Calculated properties

Ba2LaSc4In3O2 (space group I4/mmm) was studied in DFT-r2SCAN, where its magnetization M equals 0.0 μ_B/atom.

lithium aluminum antimonide (Li3AlSb2) (space group Cmce) was studied in r2SCAN+rVV10, where its magnetization M equals 0.0 μ_B/atom.

Ni2GeAs (space group P-6m2) was studied in DFT (LDA), where its magnetization M equals 0.0 μ_B/atom.

Sc2AsP (space group R-3m) was studied in DFT-PBEsol, where its magnetization M equals 0.0 μ_B/atom.